When the titanium–oxygen complex (Ti$_{Zr}$–O$_{i}$) in m-zirconium dioxide (charge -1, spin 1/2, about C1 symmetry, nucleus: Zr with 8 O at 2.07 to 2.35 Å, 2.13 Å from the atom with the most spin) is calculated with r²SCAN on HSE06 geometries (remark: this charge is never the stable one; the isotropic part is numerically unsure by about 3 MHz; the isotropic part lacks core polarization; in a test radical the isotropic part was over 25% off the all-electron value), the isotropic hyperfine parameter a for zirconium-91 is 14.0 MHz.